First-principles data

r²SCAN+rVV10 predicts that a loss peak (mostly the antisymmetric N-H stretch of NH2 bonded to Si) in the infrared difference spectrum (after less before, reacting groups only, field normal to the surface, 20 cm-1 line width) of the step N-H* + MoO2Cl2 → N-MoO2Cl* + HCl on silicon (100)-(2×1) surface with one NH₂ group and one hydrogen atom per dimer and the groups lined up on one side of the row (1.2 nm² supercell) (remark: not checked against measurements; the product may have lower forms) has a magnitude of the negative IR difference peak per cell, as the intensity of one line of equal height of 3.9 km/mol.